Computed values

r²SCAN run on underdense amorphous InGaZnO₄ of density 4.75 g/cm³, O atom (neighbours Ga at 1.82 Å (which has 4 O), Zn at 1.88 Å (3 O), In at 2.54 Å (4 O); 3.37 Å from the defect) at an O vacancy (charge 0; the missing O was bonded to 2 In and 1 Ga; nearest metals In at 1.5 Å, Ga at 1.9 Å, Zn at 3.0 Å, In at 3.1 Å and Ga at 3.4 Å) (remark: such values missed their lab check; a learned potential made the glass; includes a lasting rearrangement of the glass) finished: electric quadrupole coupling constant C_Q of the O-17 nucleus = -6.23 MHz, quadrupole asymmetry parameter η = 0.71